Simulation summary

We ran LC-ωPBE on ordered Cs0.5Rb1.5CdSnTe4 [P222, No. 16] (remark: doubtful: it includes the strain energy of another functional's geometry) and found that its mixing enthalpy with respect to I-42m Rb2CdSnTe4 and I-42m Cs2CdSnTe4 is 1.946 meV atom⁻¹.